DFT (r2SCAN) run on TaMoC2 (space group No. 164) finished: a-axis lattice constant = 3.016 Å, c-axis lattice parameter = 5.630 Å
PET-OMat-S (machine-learned potential) run on Li2CuAsS4 (space group No. 121), Ni-on-Li substitution, substituted fraction x = 1/8 finished: substitutional energy = 1.88 eV
hybrid DFT (HSE06) run on Ti2NbGe (space group No. 11) finished: E_f = -0.42 eV atom⁻¹
PET-MAD-S 1.6 (machine-learned potential) run on HfNbCoSi2 (space group No. 12), Ga-on-Si substitution (next to 3 Co, 4 Hf, 1 Nb and 1 Si), substituted fraction x = 1/12 finished: substitutional energy = 0.89 eV